DFT results

ordered In0.5Ga0.5P0.5As0.5 (Pm), ε_biax = -1.5% in the (100) plane
functional: r2SCAN
strain energy Es: 5.471 meV atom⁻¹
mean in-plane stress (negative in compression): -2.462 GPa

SiC (Amm2), ε_biax = +2% in the (001) plane
functional: PBEsol
strain energy Es: 9.912 meV atom⁻¹
mean in-plane stress (negative in compression): 7.168 GPa

In4C2Sn (R3m), ε_biax = +4.5% in the (0001) plane
functional: rev-vdW-DF2
remark: doubtful
strain energy Es: 29.22 meV atom⁻¹

RbZn4As3 (P4/mmm), +0.75% biaxial strain in the (001) plane
functional: LDA
strain energy Es: 0.525 meV atom⁻¹
mean in-plane stress (negative in compression): 0.644 GPa

rhodochrosite (MnCO3) (R-3c), -0.5% strain applied along the [11-20] axis
functional: PET-OMat-S (machine-learned potential)
strain energy Es: 0.137 meV atom⁻¹
tension-positive uniaxial stress: -0.822 GPa

Cd2WMoO8 (P2), -2.4% uniaxial strain along [001]
functional: MACE-MPA-0 (machine-learned potential)
strain energy Es: 3.149 meV atom⁻¹
tension-positive uniaxial stress: -3.089 GPa

Mg2AsCl (R3m), ε_biax = -3% in the (0001) plane
functional: PBEsol
strain energy Es: 13.22 meV atom⁻¹
mean in-plane stress (negative in compression): -2.758 GPa

ordered Cd0.5Zn0.5S (P3m1), ε_biax = -2.4% in the (0001) plane
functional: PBE
strain energy Es: 9.551 meV atom⁻¹
mean in-plane stress (negative in compression): -2.719 GPa